First-principles data

According to r2SCAN, Cs2LiCrH6 (P-3m1) has an average Bader volume of Cs of 38.9 Å^3, an average Bader volume of Li of 3.5 Å^3, an average Bader volume of Cr of 11.2 Å^3 and an average Bader volume of H of 12.9 Å^3.
At the r2SCAN+rVV10 level, Cs5AsP4S12 (P42/m) shows an average Bader volume of Cs of 37.4 Å^3, an average Bader volume of As of 15.7 Å^3, an average Bader volume of P of 10.7 Å^3 and an average Bader volume of S of 32.6 Å^3.
At the r2SCAN level, Li3MnTi2Se6 (P-1) shows an average Bader volume of Li of 3.8 Å^3, an average Bader volume of Mn of 11.9 Å^3, an average Bader volume of Ti of 10.2 Å^3 and an average Bader volume of Se of 31.3 Å^3.
At the r2SCAN level, η8-Cu5Sn4 shows an average Bader volume of Cu of 13.8 Å^3 and an average Bader volume of Sn of 22.0 Å^3.
At the r2SCAN level, BaNiCuZn (R3m) shows an average Bader volume of Ba of 29.7 Å^3, an average Bader volume of Ni of 18.7 Å^3, an average Bader volume of Cu of 18.4 Å^3 and an average Bader volume of Zn of 18.7 Å^3.
At the r2SCAN level, ZrIrB4 (Pbam) shows an average Bader volume of Zr of 11.8 Å^3, an average Bader volume of Ir of 15.2 Å^3 and an average Bader volume of B of 7.8 Å^3.
At the r2SCAN level, Rb2Cu4Cm4S9 (C2/m) shows an average Bader volume of Rb of 25.8 Å^3, an average Bader volume of Cu of 14.1 Å^3, a ⟨V_Bader⟩(Cm) of 19.1 Å^3 and an average Bader volume of S of 27.2 Å^3.
According to r2SCAN, AgAlSi2O6 (C2/c) has an average Bader volume of Ag of 19.6 Å^3, an average Bader volume of Al of 3.5 Å^3, an average Bader volume of Si of 2.8 Å^3 and an average Bader volume of O of 17.0 Å^3.
According to r2SCAN, Ba7Ca (Fm-3m) has an average Bader volume of Ba of 60.5 Å^3 and an average Bader volume of Ca of 86.3 Å^3.
According to r2SCAN, KPt5 (P6/mmm) has an average Bader volume of K of 16.2 Å^3 and an average Bader volume of Pt of 19.1 Å^3.
At the r2SCAN level, Y4MgPd5 (P4/mmm) shows an average Bader volume of Y of 15.3 Å^3, an average Bader volume of Mg of 6.3 Å^3 and an average Bader volume of Pd of 27.2 Å^3.
According to r2SCAN, Nb2V5W2 (P-1) has an average Bader volume of Nb of 16.9 Å^3, an average Bader volume of V of 12.6 Å^3 and an average Bader volume of W of 19.2 Å^3.
According to r2SCAN, Ca2RuH6 (Fm-3m) has an average Bader volume of Ca of 13.0 Å^3, an average Bader volume of Ru of 17.1 Å^3 and an average Bader volume of H of 8.3 Å^3.
At the r2SCAN level, Ca2Pt4Ga3Ge (P-4m2) shows an average Bader volume of Ca of 13.5 Å^3, an average Bader volume of Pt of 24.9 Å^3, an average Bader volume of Ga of 14.4 Å^3 and an average Bader volume of Ge of 16.2 Å^3.
According to r2SCAN+U, LiTlCuF6 (C2/c) has an average Bader volume of Li of 2.8 Å^3, an average Bader volume of Tl of 15.0 Å^3, an average Bader volume of Cu of 8.6 Å^3 and an average Bader volume of F of 13.6 Å^3.
At the r2SCAN level, NbIr4Al5 (P4/mmm) shows an average Bader volume of Nb of 18.7 Å^3, an average Bader volume of Ir of 23.3 Å^3 and an average Bader volume of Al of 5.7 Å^3.
At the r2SCAN level, Cs3Rb2ReO6 (C2/m) shows an average Bader volume of Cs of 32.4 Å^3, an average Bader volume of Rb of 24.5 Å^3, an average Bader volume of Re of 8.9 Å^3 and an average Bader volume of O of 15.2 Å^3.
At the r2SCAN+U level, FeGa2VO6 (C2/c) shows an average Bader volume of Fe of 9.4 Å^3, an average Bader volume of Ga of 8.6 Å^3, an average Bader volume of V of 6.9 Å^3 and an average Bader volume of O of 12.7 Å^3.
At the r2SCAN level, In2PaNbO8 (Cmmm) shows an average Bader volume of In of 11.7 Å^3, an average Bader volume of Pa of 15.9 Å^3, an average Bader volume of Nb of 9.1 Å^3 and an average Bader volume of O of 13.8 Å^3.
At the r2SCAN+rVV10 level, SrU2S6 (P-31m) shows an average Bader volume of Sr of 20.2 Å^3, an average Bader volume of U of 18.4 Å^3 and an average Bader volume of S of 32.3 Å^3.
According to r2SCAN+rVV10, YPu3Te4 (Cmmm) has an average Bader volume of Y of 17.2 Å^3, an average Bader volume of Pu of 23.8 Å^3 and an average Bader volume of Te of 39.1 Å^3.
At the r2SCAN+rVV10 level, Rb4PbP2S8 (Ibam) shows an average Bader volume of Rb of 27.4 Å^3, an average Bader volume of Pb of 24.6 Å^3, an average Bader volume of P of 9.9 Å^3 and an average Bader volume of S of 31.6 Å^3.
According to r2SCAN, Y3InGe (Fmm2) has an average Bader volume of Y of 18.7 Å^3, an average Bader volume of In of 40.2 Å^3 and an average Bader volume of Ge of 35.7 Å^3.
At the r2SCAN+U level, NiSnSbO6 (C2/c) shows an average Bader volume of Ni of 9.5 Å^3, an average Bader volume of Sn of 10.0 Å^3, an average Bader volume of Sb of 9.1 Å^3 and an average Bader volume of O of 12.5 Å^3.
According to r2SCAN, Ca3SiAs4 (Pnma) has an average Bader volume of Ca of 15.0 Å^3, an average Bader volume of Si of 13.0 Å^3 and an average Bader volume of As of 33.9 Å^3.
At the r2SCAN level, CaInGa3 (Pmn21) shows an average Bader volume of Ca of 14.6 Å^3, an average Bader volume of In of 27.1 Å^3 and an average Bader volume of Ga of 23.0 Å^3.
According to r2SCAN, Sc4Ti2Sn3C3 (C2/c) has an average Bader volume of Sc of 10.7 Å^3, an average Bader volume of Ti of 10.4 Å^3, an average Bader volume of Sn of 30.2 Å^3 and an average Bader volume of C of 16.5 Å^3.
At the r2SCAN level, Rb3AgPd2F9 (P-3m1) shows an average Bader volume of Rb of 24.3 Å^3, an average Bader volume of Ag of 15.3 Å^3, an average Bader volume of Pd of 13.5 Å^3 and an average Bader volume of F of 14.1 Å^3.
At the r2SCAN level, CuFeCrSe4 (P4122) shows an average Bader volume of Cu of 14.9 Å^3, an average Bader volume of Fe of 10.5 Å^3, an average Bader volume of Cr of 10.5 Å^3 and an average Bader volume of Se of 25.0 Å^3.
At the r2SCAN level, Al3Si (Pm-3m) shows an average Bader volume of Al of 12.7 Å^3 and an average Bader volume of Si of 23.1 Å^3.
At the r2SCAN level, Nb9Mo (P21/m) shows an average Bader volume of Nb of 17.6 Å^3 and an average Bader volume of Mo of 19.1 Å^3.
At the r2SCAN level, Ca2Cu2Ga (C2/c) shows an average Bader volume of Ca of 14.8 Å^3, an average Bader volume of Cu of 22.6 Å^3 and an average Bader volume of Ga of 27.4 Å^3.